Na23S31Sb7 in C2; DFT-r2SCAN; ρ: 2.68 g/cm3; signed distance to the hull of all other phases (positive above): 16 meV per atom; energy of cohesion: 3.11 eV atom⁻¹
BaBiF6Rb in P3; r2SCAN+U; mean atomic volume: 17 Å^3/atom
LaNi8PrRu2 in Pmma; DFT-r2SCAN; mean atomic volume: 15 Å^3/atom
Ni2PtTe2 in P21/m; DFT-r2SCAN; mean atomic volume: 19 Å^3/atom
Na4CuAgAs2 in C2/m; DFT-HSE06; calculated energy band gap: 1.3 eV
AlCuF6 in R-3; r2SCAN+rVV10; largest atom-resolved magnetic moment: 1.26 μ_B; J_s: 0.28 T; ferromagnetic stabilization energy relative to the lowest competing magnetic order: 3 meV per magnetic atom
(111)-oriented CaO4Re surface in Cmcm; DFT-r2SCAN; surface energy σ: 0.9 J/m²
Mg4N2Na2P4SSrTh2 in I4/mmm; r2SCAN+rVV10; ρ: 4.40 g/cm3; energy of cohesion: 4.51 eV atom⁻¹
Au2Ga6Ti3Zn in P4/mmm; r2SCAN+rVV10; magnetization M: 0.0 μ_B/atom
C4TaTi3 in Pm-3m; DFT-r2SCAN; mean atomic volume: 10 Å^3/atom
NaLi5Mo2Te3Se4 in P312; r2SCAN+rVV10; E_form: -0.9 eV atom⁻¹
Li9MgNa2O36SiV11 in P1; DFT-HSE06; calculated energy band gap: 4.2 eV
B2Co5FeHf2 in P4/mbm; DFT-r2SCAN; mean atomic volume: 11 Å^3/atom
(110)-oriented MgO4TiV surface in P4122; r2SCAN+U (remark: may be polar); surface energy σ: 1.5 J/m²
Lu2UHfO8 in I-4; DFT-HSE06; magnetization M: 0.0 μ_B/atom
Fe3Pd8 in C2/m; DFT-r2SCAN; E_form: -0.2 eV atom⁻¹